Calculated properties

Calculations on YIn₂AlSb₄ (I4/mmm) with r2SCAN yield an average DOS within approximately ±0.2 eV of the Fermi level of 0.492 states/eV per atom.
Calculations on Hf₂Zr₂CN₃ (P3m1) (at 3 GPa) with r2SCAN yield an average DOS within approximately ±0.2 eV of the Fermi level of 0.244 states/eV per atom.
With PBEsol, we obtain for Mn₃Ge (Pm-3m) an average DOS within approximately ±0.2 eV of the Fermi level of 1.121 states/eV per atom, a ⟨v_F⟩ of 1.905 10⁵ m/s, a spin polarization near E_F of 61.97 %, a Hill-averaged shear modulus G_H of 68.25 GPa, a Hill-averaged Young's modulus of 185.3 GPa and an elastic constant C11 of 245.4 GPa.
Calculations on BaCaScTiO₆ (F-43m) (on the lattice of BaSrScTiO6) with HSE06 yield an average DOS within approximately ±0.2 eV of the Fermi level of 0.446 states/eV per atom.
Calculations on LiNbPt₂ (P4/mmm) with HSE06 yield an average DOS within approximately ±0.2 eV of the Fermi level of 0.415 states/eV per atom and a ⟨v_F⟩ of 8.351 10⁵ m/s.
Calculations on WC-type RuB with PBEsol yield an average DOS within approximately ±0.2 eV of the Fermi level of 0.269 states/eV per atom and a ⟨v_F⟩ of 6.717 10⁵ m/s.
Calculations on LiTiPb₂O₆ (R3) (+1.5% uniaxial strain along [1-100]) with r2SCAN yield an average DOS within approximately ±0.2 eV of the Fermi level of 0.273 states/eV per atom, a strain energy per atom of 1.220 meV atom⁻¹ and an applied uniaxial stress (σ > 0 for tension) of 2.189 GPa.
Calculations on GeS (Imm2) with LDA yield an average DOS within approximately ±0.2 eV of the Fermi level of 0.034 states/eV per atom.